First-principles data

SbAs3Ag4Se8 (#166) | DFT (r2SCAN) (remark: doubtful: the cell and its end members may not have kept one structure) | formation energy referenced to the R-3m phases of SbAgSe2 and AsAgSe2: 8.890 meV/atom